First-principles data

[PBEsol on HSE06 geometries] wurtzite aluminum nitride (space group P63mc), vanadium dopant on an Al site, charge -1, spin 3/2, about C1 symmetry, nucleus: Al with 4 N at 1.84 to 1.90 Å, 3.13 Å from the atom with the most spin: ²⁷Al nuclear quadrupole coupling constant (NQCC) = -3.65 MHz, N↑ − N↓ in the atom's Voronoi cell = 0.011 electrons
[DD-PBE0 on HSE06 geometries] α-alumina (space group R-3c), Si dopant on an Al site adjacent to a Si dopant on an Al site, charge +1, spin 1/2, about C1 symmetry, nucleus: Al with 6 O at 1.84 to 1.98 Å, 3.36 Å from the atom with the most spin (remark: this charge is never the stable one): ²⁷Al nuclear quadrupole coupling constant (NQCC) = 2.82 MHz, N↑ − N↓ in the atom's Voronoi cell = 0.005 electrons